First-principles data

DFT-PBEsol run on Am2O2BrCl (space group P4mm) finished: mean atomic volume = 18.2 Å³ per atom
SevenNet-0 (machine-learned potential) run on Hf1 O4 Sn1 (space group Pnc2, No. 30) finished: E_f = -2.62 eV atom⁻¹
DFT (LDA) run on S1 Sb1 (space group P6_3mc, No. 186) finished: energy difference ΔE with respect to the P-3m1 phase = 390.5 meV/atom
DFT (LDA) run on Be2 Cd3 Se4 Te1 (space group Imm2, No. 44) finished: mean atomic volume = 23.2 Å³ per atom